Calculated properties

HSE06 predicts that Pt2V3Ti3 [R32, No. 155] has an average DOS within approximately ±0.4 eV of the Fermi level of 0.488 states/eV per atom, a Hill shear modulus of 112.4 GPa, a VRH Young's modulus of 286.5 GPa, a maximum phonon frequency at Γ (simulation cell) of 357.6 cm^-1, an energy relative to the composition-weighted average of Ti3Pt and V3Pt in their Pm-3n forms of -39.51 meV atom⁻¹ and an isotropic Poisson ratio (VRH) of 0.274.
GGA-PBEsol predicts that Zn replacing Ge (Zn_Ge) in V5B2Ge [Fmmm, No. 69] (1 of 4 replaced) (remark: doubtful: it relaxed to a cell whose proportions differ from the given one's by over 8%) has an average DOS within approximately ±0.4 eV of the Fermi level of 0.555 states/eV per atom.
GAM predicts that In replacing W (InW) in tungsten monoboride (WB) [C2/c, No. 15] (1 of 14 replaced) has an average DOS within approximately ±0.4 eV of the Fermi level of 0.376 states/eV per atom.
GGA-PBEsol predicts that a neutral Zr interstitial in ZrPt2Si2 [P4/nmm] (40-atom cell) has an average DOS within approximately ±0.4 eV of the Fermi level of 0.447 states/eV per atom.
rSCAN gives gallium selenide (GaSe) [Fm-3m, No. 225] (remark: doubtful) an average DOS within approximately ±0.4 eV of the Fermi level of 0.347 states/eV per atom.
r²SCAN gives AuPtZrHf [P4mm, No. 99] an average DOS within approximately ±0.4 eV of the Fermi level of 0.664 states/eV per atom, a Hill shear modulus of 63.24 GPa, a VRH Young's modulus of 166.5 GPa, a C11 of 205.0 GPa, a C12 of 122.4 GPa and a C13 of 121.9 GPa.
HSE06+D3(BJ) gives a neutral S vacancy (VS) (next to 1 Pt and 2 Sn) in PtSn2TiS8 [P2/m, No. 10] (cell size N_atoms = 24) an average DOS within approximately ±0.4 eV of the Fermi level of 0.105 states/eV per atom.
HSE06 gives Fe replacing Ru (FeRu) in IrRu3 [P6_3/mmc, No. 194] (1 of 18 replaced) an average DOS within approximately ±0.4 eV of the Fermi level of 0.634 states/eV per atom, a spin polarization ratio near the Fermi energy of 1.51 %, a total spin moment m_s of the cell of 3.153 μB and a largest on-site spin moment of 3.553 μB.
LDA gives Ti2Hf2Te5SSe2 [P1, No. 1] an average DOS within approximately ±0.4 eV of the Fermi level of 0.409 states/eV per atom.
GGA-PBEsol predicts that Ag6Au3Cu [C2, No. 5] (remark: doubtful: the k-mesh, or the interpolation on it, may be too coarse) has an average DOS within approximately ±0.4 eV of the Fermi level of 0.263 states/eV per atom.
mBEEF predicts that PtRh2Mg [P4/mmm, No. 123] has an average DOS within approximately ±0.4 eV of the Fermi level of 0.737 states/eV per atom.
SG4 gives a neutral Ge-on-Sn antisite (next to 1 Ge and 3 Sn) in Sn3GeSi2 [Cm] (36-atom cell) an average DOS within approximately ±0.4 eV of the Fermi level of 0.093 states/eV per atom.
GGA-PBEsol predicts that Mn replacing Ti (MnTi) in ZnCuNiTi [F-43m, No. 216] (1 of 8 replaced) has an average DOS within approximately ±0.4 eV of the Fermi level of 0.682 states/eV per atom, a spin polarization ratio near the Fermi energy of -3.55 %, a total spin moment m_s of the cell of 2.9 μB and a largest on-site spin moment of 3.164 μB.
r²SCAN gives Ti5In2 [C2/m] an average DOS within approximately ±0.4 eV of the Fermi level of 1.027 states/eV per atom.
HSE12s predicts that Re substituting for Mo in TaVMoRu [P4mm] (1 in 8) has an average DOS within approximately ±0.4 eV of the Fermi level of 0.342 states/eV per atom.
HSE06 predicts that Sc substituting for Sb in Cu3SbSe4 [I-42m] (1 in 4) has an average DOS within approximately ±0.4 eV of the Fermi level of 0.348 states/eV per atom.
HSE06 predicts that In substituting for Au in Y5Rh2Au [Fmmm] (1 in 4) has an average DOS within approximately ±0.4 eV of the Fermi level of 0.677 states/eV per atom.
rev-vdW-DF2 gives Zn replacing Pd (ZnPd) (4-fold site) in Al2Pd2La [P4/nmm, No. 129] (1 of 16 replaced) an average DOS within approximately ±0.4 eV of the Fermi level of 0.701 states/eV per atom.
GGA-PBEsol predicts that SnLaMg [P31m, No. 157] has an average DOS within approximately ±0.4 eV of the Fermi level of 0.778 states/eV per atom.
BEEF-vdW gives Pt2PdNi9 [P4/mmm] an average DOS within approximately ±0.4 eV of the Fermi level of 1.456 states/eV per atom, a spin polarization ratio near the Fermi energy of -60.65 % and a largest on-site spin moment of 0.720 μB.
HSEsol predicts that a neutral Au vacancy (VAu) (10-fold site) in Au8Pd4Ca [C2/m, No. 12] (cell size N_atoms = 26) has an average DOS within approximately ±0.4 eV of the Fermi level of 0.244 states/eV per atom.
OFR2 predicts that a neutral Si vacancy (VSi) (site 1 of 2) in ZnBa2Si3 [Fmmm, No. 69] (cell size N_atoms = 24) has an average DOS within approximately ±0.4 eV of the Fermi level of 0.522 states/eV per atom.
r²SCAN gives Al replacing In (AlIn) in InSc3C [R-3m, No. 166] (1 of 7 replaced) (remark: doubtful: the average over energy may be far from the value at the Fermi level itself, and can even change the other way) an average DOS within approximately ±0.4 eV of the Fermi level of 0.214 states/eV per atom.
r2SCAN+rVV10 predicts that C replacing N (CN) (next to 2 Nb, 1 Ti and 3 W) in W2NbTiN4 [Amm2, No. 38] (1 of 12 replaced) has an average DOS within approximately ±0.4 eV of the Fermi level of 0.178 states/eV per atom.
r2SCAN+SOC predicts that Pb substituting for Pt (site 1 of 2) in Pt3Al [I4/mcm] (1 in 24) has an average DOS within approximately ±0.4 eV of the Fermi level of 0.412 states/eV per atom.
WC gives Sr replacing Ca (SrCa) in ZnCuPdCa [R3m, No. 160] (1 of 8 replaced) an average DOS within approximately ±0.4 eV of the Fermi level of 0.411 states/eV per atom.
HSE06 predicts that a neutral Zr vacancy (VZr) (site 1 of 3) in Zr2S3 [R-3, No. 148] (cell size N_atoms = 40) has an average DOS within approximately ±0.4 eV of the Fermi level of 0.308 states/eV per atom.
WC gives YAuAgGa [Imm2] an average DOS within approximately ±0.4 eV of the Fermi level of 0.359 states/eV per atom.
HSE06 predicts that a neutral S vacancy (VS) (site 1 of 8) in SnMo2WS8 [P3m1, No. 156] (cell size N_atoms = 36) (remark: doubtful: the cells may differ in a second way, such as a distortion that only some of them made, so their differences needn't come from the stated change) has an average DOS within approximately ±0.4 eV of the Fermi level of 0.021 states/eV per atom.
r²SCAN predicts that Hf4InSn [P4/mcc] has an average DOS within approximately ±0.4 eV of the Fermi level of 0.699 states/eV per atom.
HSEsol gives PdCoLa2C [P4/mmm, No. 123] an average DOS within approximately ±0.4 eV of the Fermi level of 0.413 states/eV per atom.
HSE06 predicts that CuPt2W [Cmmm, No. 65] has an average DOS within approximately ±0.4 eV of the Fermi level of 0.347 states/eV per atom.